Simulation summary

Formula	Symmetry	Case	Functional	Result
molybdenite (MoS₂)	P6₃/mmc, No. 194	molybdenum-site rhenium (Re_{Mo})	r2SCAN+rVV10	net atomic charge of Re from Bader analysis, defect charge state +1 1.06 e; net atomic charge of Re from Bader analysis, defect charge state 0 1.04 e; net atomic charge of Re from Bader analysis, defect charge state -1 0.99 e
wurtzite ZnO	-	zinc-site rhenium (Re_{Zn})	r²SCAN	net atomic charge of Re from Bader analysis, defect charge state +4 2.73 e; net atomic charge of Re from Bader analysis, defect charge state +3 2.45 e